First-principles data

Na2LiN3O6 (Imm2) was studied in DFT-r2SCAN (remark: doubtful: it includes the strain energy of another functional's geometry), where its mixing enthalpy with respect to Imm2 NaNO2 and Imm2 LiNO2 equals 9.732 meV per atom.
A Zn_In center (site 1 of 5) in In5GaP6 (Pm) (1 in 10) was studied in PET-OMat-S (machine-learned potential), where its energy of substitution equals 0.34 eV.
GaScAl2O6 (R3) was studied in GW (G0W0@PBE), where its calculated VBM–CBM gap equals 6.87 eV.
Within DFT-PBEsol, Pd3PtGe4 (Pm) is found to have a formation energy from the elements of -0.52 eV atom⁻¹.
Within DFT (LDA), PdNi (C2/m) is found to have a magnetic moment per atom of 0.52 Bohr magnetons per atom.
1T-platinum(IV) selenide (P-3m1) was studied in optB88-vdW, where its mean density of states in a window of roughly ±0.2 eV centred on E_F equals 0.237 states/eV per atom and its Fermi velocity averaged over the Fermi surface equals 3.690 10⁵ m/s.
The (110) surface of 3C-SiC (F-43m) (7.8 Å film, hydrogen-capped) was studied in DFT-PBE, where its ionisation energy equals 5.11 eV.
The (11-20) surface of CdSiN2 (R3m) (9.5 Å film) was studied in DFT-PBE, where its calculated VBM–CBM gap equals 0.33 eV.
Within MACE-MPA-0 (machine-learned potential), an As_Sb^{0} center (site 1 of 2) in Ga5P2AsSb2 (Cm) (30-atom cell, from the pure elements) is found to have a defect formation energy of -0.43 eV.
red copper oxide (Cu2O) (Pn-3m) was studied in DFT-PBEsol, where its formation energy from the elements equals -0.38 eV atom⁻¹. Experimentally, it has a formation enthalpy of -168.6 kJ/mol (cuprite, 298 K).
Within DFT-PBE, InGaAlP3 (Imm2) is found to have a formation energy from the elements of -0.41 eV atom⁻¹.
The (001) surface of rock-salt ZnO (Fm-3m) (8.7 Å film) was studied in DFT-PBE, where its electron affinity equals 4.53 eV. As measured, ZnO (P63mc) has an electron affinity of 4.3 eV (quoted as conduction band energy).
A neutral In vacancy (site 4 of 5) in In5PAs3Sb (Cm) (30-atom cell, from the pure elements) was studied in DFT-r2SCAN (remark: doubtful), where its defect formation energy equals 3.34 eV.
Within DFT (LDA), ferroelectric lithium metatantalate (R3c) is found to have a crystal density of 7.666 g/cm3, a mean nearest-neighbour distance of 1.932 angstrom, a unit cell dimension a of 5.085 angstrom, a unit-cell parameter c of 13.69 angstrom and a Ta–neighbour distance averaged over the 6 closest atoms of 1.979 angstrom. In the lab, it shows a density of 7.45 g/cm³ (trigonal, single crystal, 298 K) and a = 5.153, c = 13.78 Å (rhombohedral perovskite).
Within PET-OMat-S (machine-learned potential), the (100) surface plane of ScNbSi2 (Pmn2_1) (3.7 Å film) is found to have a surface formation energy of 1.70 J m-2.
Within DFT (LDA), Zr2TiNb3 (P-6m2) is found to have a mean density of states in a window of roughly ±0.4 eV centred on E_F of 1.374 states/eV per atom.
Within DFT-r2SCAN, the (001) surface of rock-salt RbF (Fm-3m) (23.0 Å film) is found to have an electron affinity of 0.33 eV.
An Au_Ag center in Na3AgIn2 (Fd-3m) (1 in 4) was studied in optB88-vdW, where its mean density of states in a window of roughly ±0.4 eV centred on E_F equals 0.338 states/eV per atom.
Within MACE-MPA-0 (machine-learned potential), the (110) surface of Fe3Ni2 (C2/m) (3.7 Å film) is found to have a surface formation energy of 2.32 J m-2.
Within DFT-PBEsol, Zn2PI (P3m1) is found to have a m_h* (harmonic average over directions) of 0.245 mₑ, an arithmetic mean of the Voigt and Reuss shear moduli of 14.90 GPa, a polycrystalline Young's modulus (Hill) of 38.83 GPa, an elastic stiffness coefficient c11 of 97.98 GPa and an elastic stiffness coefficient c12 of 39.56 GPa.
The (110) surface plane of zinc-blende indium monophosphide (F-43m) (8.4 Å film) was studied in revTPSS, where its ionisation energy equals 5.23 eV. When it is measured, the ionisation energy is 5.69 eV ((110) face, photothreshold).
Within AM05, the (001) surface plane of rock-salt magnesium monosulfide (7.8 Å film) is found to have a surface formation energy of 0.52 J m-2.
Within RPBE, Co substituting for Os in Os (P63/mmc) (1 in 36) is found to have a mean density of states in a window of roughly ±0.4 eV centred on E_F of 0.640 states/eV per atom.
An As_Te center in 2H-molybdenum(IV) telluride (P6_3/mmc) (1 in 16) was studied in rev-vdW-DF2, where its unit cell dimension a equals 3.532 angstrom, its unit-cell parameter c equals 13.75 angstrom, its ⟨d⟩ from the doped site to its 3 NNs equals 2.546 angstrom and its ΔV_atom/V_atom equals -2.348 %.